Calculated properties

- lanthanum fluoride (P63/mmc), +2% uniaxial strain along [0001], other dimensions held: B3PW91 energy at which optical absorption first reaches 10 per micrometre 9.795 eV, R(589 nm) 5.471 %, real refractive index (589 nm) 1.611, k at 589 nm 0.000, real refractive index (193 nm) 1.712, k at 193 nm 0.000; vs experimental value: unstrained LaF3 (tysonite, P-3c1): refractive index = 1.6 (single crystal)
- ReVSe3Te (Pm), -3% biaxial strain in the (001) plane, other dimensions held: vdW-DF electronic DOS in a window of about ±0.2 eV centered on the Fermi energy 0.377 states/eV per atom
- PdPtNi4Mn2 (Pmmm), +2.25% biaxial strain in the (001) plane, other dimensions held: HISS net magnetization 1.64 μB per atom
- Sc5Si4 (C2/m): HSE06 volume 18.7 A^3/atom
- Zn4FeSc2Ge2 (I4/mmm), on the lattice of Sc2FeAl4Ge2: LAK calculated band gap Eg 0.00 eV
- TiZrHfSe6 (P312), +1% biaxial strain in the (0001) plane: HSE06+D3 calculated band gap Eg 0.84 eV
- CSe (Pnma): PBEsol+D3(BJ) (remark: doubtful: it relaxed to a cell whose proportions differ from the given one's by over 8%) average electron effective mass 0.83 m₀
- AgY2Mg (Ima2): r2SCAN volume 25.9 A^3/atom
- Cs2CaSnO4 (P-1), P-1 order: vdW-DF (remark: doubtful: it includes the strain energy of another functional's geometry) energy relative to the ordered P2/m structure -13.55 meV atom⁻¹
- PtCoFe (P63/mmc), at 4.5 GPa: r2SCAN volume 12.7 A^3/atom
- BaSiCl6 (Fm-3m): HSE06 average electron effective mass 0.55 m₀
- Hg2KF5 (Immm): PBEsol+D3 (remark: doubtful: it includes the strain energy of another functional's geometry) E_f -2.01 eV per atom
- Zn4Sr2GeSi3 (P-4m2), +2% biaxial strain in the (001) plane: sX-LDA calculated band gap Eg 0.00 eV
- ZnMn3SeTe3 (P3m1), on the lattice of Cd3ZnSeTe3: r2SCAN energy at which optical absorption first reaches 10 per micrometre 2.821 eV, R(589 nm) 23.88 %, real refractive index (589 nm) 2.905, k at 589 nm 0.127, real refractive index (193 nm) 1.693, k at 193 nm 1.776
- InNb2O6 (C2/m), at 4 GPa: r2SCAN longest Nb–X distance (X = first-shell neighbor) 2.223 Å, volume change -4.805 %
- RbRuF6 (R-3m): PET-OMat-S (machine-learned potential) B0 14 GPa
- Al4PtNiIr4Mn2Ti4 (I-42m), on the lattice of Hf4Mn2Ir4NiPtAl4: HSE06 electronic DOS in a window of about ±0.4 eV centered on the Fermi energy 0.227 states/eV per atom
- BiK2RbCs3As (P3m1): MACE-MPA-0 (machine-learned potential) E_f -0.31 eV per atom
- Al2CoPd2MnTi2 (P-4m2): PET-OMat-S (machine-learned potential) volume 13.8 A^3/atom
- SrCa3Ge4O12 (Pm): rigid-ion Morse (force field) (remark: doubtful) volume 10.7 A^3/atom
- CuMnHf4 (P4/mmm): PET-OMat-S (machine-learned potential) volume 18.3 A^3/atom
- LuBiO4 (P21/c): PBEsol volume 12.9 A^3/atom
- ZnH12TeO9 (R3), at 3 GPa: PBEsol+U (remark: doubtful) reciprocal of the direction-averaged inverse hole effective mass 3.037 m₀
- CeCo3B2 (P6/mmm), +3% biaxial strain in the (0001) plane: r2SCAN energy difference ΔE with respect to the unstrained lattice 17.61 meV atom⁻¹, mean biaxial stress (tension positive) 8.330 GPa
- Li9BiSb2 (Immm), +1.5% biaxial strain in the (001) plane: HSE06 (remark: doubtful) average electron effective mass 0.33 m₀
- In2Zn2MgSr (P-3m1): HSE06 calculated band gap Eg 0.00 eV
- AlGa6N3As4 (Imm2): r2SCAN volume 17.2 A^3/atom
- barium ruthenate (P63mc): r2SCAN cell parameter a 5.753 Å, c-axis length 5.075 Å, crystal density 6.538 g/cm3, avg. NN distance rNN 2.162 Å, d_min(O–first shell) 1.993 Å, longest O–X distance (X = first-shell neighbor) 2.007 Å
- delafossite CuGaO2 (R-3m), +1.5% uniaxial strain along [11-20], other dimensions held: r2SCAN energy difference ΔE with respect to the unstrained lattice 1.792 meV atom⁻¹, uniaxial stress (tension positive) 3.752 GPa
- Nb6Fe7 (R-3m): r2SCAN electronic DOS in a window of about ±0.4 eV centered on the Fermi energy 0.923 states/eV per atom, spin polarisation in the vicinity of the Fermi level 5.73 %, largest local spin magnetic moment μ_spin 2.398 μB
- Ni4Ti3 (I4/mmm): PET-OMat-S (machine-learned potential) E_f -0.36 eV per atom
- Al5CuRh4 (P4/mmm), -1.2% biaxial strain in the (001) plane: r2SCAN volume 13.0 A^3/atom